formula; symmetry; functional; remark; dissociative adsorption barrier of gas-phase O2 (r2SCAN) [eV]
cubic PtZnGe (1 1 1); F-43m; DFT-r2SCAN; on the Ge side of (111), with the saddle 0.44 eV below the gas; 0.00